With transition-state theory on r2SCAN+rVV10 (no better than guessing on published processes), we obtain for the initial uptake of MoCl5 after the inhibitor trimethoxy(phenyl)silane (100 Pa; a layer with a one-molecule gap in each cell wherever it stays) on W(110) (bare) against a-Si$_{3}$N$_{4}$ terminated by NH$_{2}$ at 4.3 per nm² and NH at 4.3 per nm² (under 10 Pa of precursor) (remark: this method missed its lab check on sticking probabilities; first steps on ideal surfaces, not a film's selectivity; one patch of a glass that a learned potential made; the slab has a lower form; this approach missed its lab check on selectivity; uptake on Si3N4 may be too high; uptake on W(110) may be too high) a log10 of the relative uptake rate on W(110) versus Si$_{3}$N$_{4}$ at 250 °C of 0.0, a log10 of the relative uptake rate on W(110) versus Si$_{3}$N$_{4}$ at 400 °C of 0.1 and a log10 of the relative uptake rate on W(110) versus Si$_{3}$N$_{4}$ at 550 °C of 0.5.